First-principles data

| Compound | Method | Shortest bond from adsorbate Al to surface Al [Å] | Shortest bond from adsorbate C to surface Al [Å] | Longest Al-C bond length within the adsorbate [Å] | Longest C-C bond length within the adsorbate [Å] |
|---|---|---|---|---|---|
| Al(CH3CH(CH2)CH3)3 adsorbed on Al-terminated Al3Ti(110) | rev-vdW-DF2 | 2.68 | 2.31 | 2.17 | 1.54 |